First-principles data

AM05 predicts that Cs2SiH6 in #225 has a stiffness matrix element C44 of 8.63 GPa, a Poisson's ratio ν_H in the Hill approximation of 0.253, a polycrystalline longitudinal sound velocity of 2.878 km/s, a shear sound speed (polycrystalline) of 1.655 km/s and an elastic Debye temperature θ_D of 213.2 K.
DFT-PBEsol gives Sn6SiC in #156 (+0.75% biaxial strain in the (0001) plane) a frequency of the lowest Γ-point optical mode (negative values denote imaginary frequencies) of 23.57 1/cm.
PET-MAD-S 1.6 (machine-learned potential) gives ordered Hg0.8Zn0.2S in #160 a frequency of the lowest Γ-point optical mode (negative values denote imaginary frequencies) of 19.38 1/cm, an orientation-averaged phonon thermal conductivity at room temperature of 0.660 W/mK, a basal-plane (⊥ c) lattice thermal conductivity at room temperature of 0.707 W/mK, a lattice thermal conductivity κ_L along c at room temperature of 0.566 W/mK and an isotopically pure lattice thermal conductivity κ_pure at room temperature, averaged over x, y and z of 0.662 W/mK.
DFT-PBEsol predicts that SrZn2F6 in #162 (-1% uniaxial strain along [1-100]) has a strain energy of 0.259 meV per atom and a longitudinal stress in uniaxial tension (+) or compression (−) of -0.586 GPa.